First-principles data

Calculations on silicon on the aluminum site ($\mathrm{Si_{Al}}$) (next to 6 Ni and 2 Ru) in RuNi$_2$Al$_3$ (space group P-3m1) (1 out of 18) with PBEsol yield a substitution energy of 0.16 eV.
Calculations on molybdenum on the chromium site ($\mathrm{Mo_{Cr}}$) in CrPO$_5$ (space group Cc) (1 out of 4) with r2SCAN (remark: doubtful: two programs disagree under PBEsol) yield a substitution energy of -1.16 eV.
With PBEsol, we obtain for germanium on the aluminum site ($\mathrm{Ge_{Al}}$) in CoAl$_2$S$_4$ (space group I4$_1$/amd) (1 out of 8) (remark: not the ground state) a substitution energy of 1.90 eV.
With r2SCAN, we obtain for bismuth on the mercury site ($\mathrm{Bi_{Hg}}$) (next to 1 Se and 3 Te) in ordered Cd$_{0.25}$Hg$_{0.75}$Se$_{0.25}$Te$_{0.75}$ (space group Amm2) (1 out of 12) a substitution energy of 1.03 eV.
With PBEsol, we obtain for bismuth on the tellurium site ($\mathrm{Bi_{Te}}$) in Cu$_3$NiTe$_4$ (space group P-43m) (1 out of 16) a substitution energy of 0.60 eV.
With PET-OMat-S (machine-learned potential), we obtain for Sc substituting for Ti in TiCo2Pt (space group P42/mmc) (1 in 8) a substitution energy of 0.36 eV.
With MACE-MPA-0 (machine-learned potential), we obtain for gold on the palladium site ($\mathrm{Au_{Pd}}$) in CaMgPd$_2$Si$_2$ (space group P-3m1) (1 out of 18) a substitution energy of 0.44 eV.
Calculations on calcium on the platinum site ($\mathrm{Ca_{Pt}}$) in moncheite (PtTe$_2$) (1 out of 18) with MS-PBEl (remark: doubtful: it includes the strain energy of another functional's geometry) yield a substitution energy of -0.40 eV.